{"compound": "β-Ga2O3", "system": "Cr substitutional on Ga, Wyckoff position 4i, 6-fold coordinated by O, average bond length 2.00 Å", "method": "DD-RSH-CAM", "remark": "less sure for a partly filled d or f shell; a charge may not be stable; the host's gap may be too wide; this method missed its lab check", "donor level (+/0) above E_v [eV]": 1.45, "donor level (+/0) below E_c [eV]": 4.29}